Calculated properties

formula & space group & functional & average volume of scandium atoms by Bader partitioning [Å^3] & average volume of nickel atoms by Bader partitioning [Å^3] & average volume of antimony atoms by Bader partitioning [Å^3] \\
\hline
Ni$_5$Sc$_{12}$Sb & Immm & r2SCAN & 15.1 & 26.5 & 40.9 \\